Ce2 O8 Sr5 (Cmcm) by HSE06 hybrid DFT -> calculated least direct gap 2.43 eV, calculated band gap with spin-orbit coupling 2.25 eV
Ag2 Hf1 Pd2 (Cmcm), (151) facet by DFT (PBEsol) -> surface energy 1.54 J/m²
Ga4 Re24 Ta1 (I$\bar{4}$3m), face: (1 0 0) by r2SCAN meta-GGA -> mean surface energy of the equilibrium shape 2.73 J/m², share of the equilibrium shape on its main form of face 55 %, flatness of the equilibrium shape 1, elongation of the equilibrium shape 1, sphericity of the equilibrium shape 0.94, formation energy of a 5 nm particle 0.311 eV per atom
O2 Sc3 Se2 (R$\bar{3}$m) by r2SCAN meta-GGA -> formation energy -2.81 eV per atom
Cd5 O1 S4 (I$\bar{4}$m2), (100) facet by r2SCAN meta-GGA -> surface energy 0.48 J/m²
In3 La3 Pt2 Ru1 (P$\bar{6}$) by r2SCAN meta-GGA -> volume 23.6 Å³ per atom
La2ZrO5 (Pnma), (101) surface by r2SCAN meta-GGA -> surface energy 0.88 J/m²
Al2 Ge1 Mg1 P4 (Pc) by r2SCAN meta-GGA -> shear modulus 42 GPa, Young's modulus 107 GPa